[a search for hops corrected in HSE06 (with a learned potential, which alone relaxed some or all structures)] zircon GdVO4, ion: H, by: interstitial, directions: 1: lowest barrier to long-range interstitial H migration with the HSE06 hybrid functional = 0.342 eV
[DFT-HSE06] Ba2NiZr3F20 (space group P1): calculated min. direct gap = 3.83 eV